First-principles data

| crystal | case | functional | remark | result |
|---|---|---|---|---|
| a-HfO2 slab with 6.7 surface OH per nm² | reaction O-H* + Hf(NMe2)4 → O-Hf(NMe2)3* + HNMe2 (Hf(NMe2)4 = tetrakis(dimethylamido)hafnium) at a full inhibitor layer of 1,2-ethanedithiol (bound by ethanedithiol + OH* → C2H5S2* + H2O; 3.3 per nm²), less one molecule per cell,, surface cell area 1.19 nm² | r2SCAN+rVV10 | not checked against measurements; one patch of a glass that a learned potential made | ΔE_rxn (separated reactants → adsorbed products) -1.58 eV; net reaction energy with reactants and products at infinite separation -1.46 eV |
| hydroxylated (-111) surface of monoclinic ZrO2, with 4.5 bridging OH groups per nm² | reaction [C2H5O]* + MoCl5 → Cl* + [C2H5O]MoCl4 at a full inhibitor layer of ethanol (bound by EtOH + OH* → C2H5O* + H2O; 4.5 per nm²), surface cell area 1.33 nm² | rev-vdW-DF2//r2SCAN+rVV10 | not checked against measurements; in the adsorbed product the ligand only bridges to the surface | ΔE_rxn (separated reactants → adsorbed products) -1.75 eV |
| pristine TiN(100) | reaction [C6H6N]* + Si2Cl6 → Cl* + [C6H6N]Si(SiCl3)Cl2 at a full inhibitor layer of aniline (bound by aniline → C6H6N* + ½ H2; 4.5 per nm²), surface cell area 1.78 nm² | r2SCAN+rVV10 | not checked against measurements; other bonds change too | net reaction energy with reactants and products at infinite separation 0.18 eV |
| bare cubic TaN(100), distorted | reaction [C2H6N]* + HfCl4 → Cl* + [C2H6N]HfCl3 at a full inhibitor layer of bis(dimethylamino)dimethylsilane (bound by SiMe2(NMe2)2 → SiC4H12N* + C2H6N*; 1.3 per nm²), surface cell area 1.54 nm² | optB88-vdW//r2SCAN+rVV10 | not checked against measurements; its electronic state is in doubt; the ideal slab's distortion is peculiar to this cell | net reaction energy with reactants and products at infinite separation -0.27 eV |